DFT results

When 2H-YCuO2 (P = 3 GPa) is calculated with GGA-PBE, the volume is 15.2 A^3/atom. When orthorhombic Li1 O6 Rb1 Ta2 [Pmm2, No. 25] (uniaxial [100] strain of -1%) is calculated with optB88-vdW, the volume is 12.8 A^3/atom. When orthorhombic Ag1 Se1 [Cccm, No. 66] is calculated with PET-OMAD-S (machine-learned potential), the volume is 24.5 A^3/atom. We ran PET-OMat-S+D3(BJ) (machine-learned potential) on rhombohedral Cd2 I1 P1 [R3m, No. 160] ((0001) in-plane biaxial strain of -1.5%) and found that its volume is 30.6 A^3/atom. We ran PBE+D3(BJ) on In3GaTeSe3 [P3m1] (-1% uniaxial strain along [11-20]) and found that its volume is 29.2 A^3/atom. When ScGaAlN3 [P3m1] is calculated with PET-OMAD-S (machine-learned potential), the volume is 9.6 A^3/atom. When Ta2WTiSi4 [Pmm2] is calculated with GGA-PBEsol, the volume is 15.1 A^3/atom. When trigonal As1 Ga2 Sb1 [P3m1, No. 156] is calculated with GGA-PBE, the volume is 26.9 A^3/atom. We ran PET-OMat-S (machine-learned potential) on orthorhombic Mo1 Si6 Ta2 [C222, No. 21] and found that its volume is 14.3 A^3/atom. We ran rigid-ion Morse (force field) on tetragonal O6 Sn1 Sr2 Ti1 [I4/m, No. 87] (remark: doubtful) and found that its volume is 12.7 A^3/atom. When Li3SrAlTe4 [P-43m] (+1% biaxial strain in the (001) plane) is calculated with DFT-LDA, the volume is 30.2 A^3/atom. We ran CHGNet 0.3.0 (machine-learned potential) on rhombohedral Cd2 S1 Se1 [R-3m, No. 166] and found that its volume is 22.4 A^3/atom. We ran r²SCAN on trigonal Ag2 Au3 In3 Pd4 [P-3m1, No. 164] (P = 9 GPa) and found that its volume is 16.3 A^3/atom. When rhombohedral Al1 Bi2 O6 Sc1 [R3, No. 146] is calculated with GGA-PBE, the volume is 12.8 A^3/atom. We ran PET-OMAD-S (machine-learned potential) on orthorhombic Cd4 S1 Se2 Te1 [Pmm2, No. 25] (uniaxial [100] strain of +1.5%) and found that its volume is 28.7 A^3/atom. We ran PBE+D3(BJ) on InSbSe2Te [R3m] and found that its volume is 27.5 A^3/atom.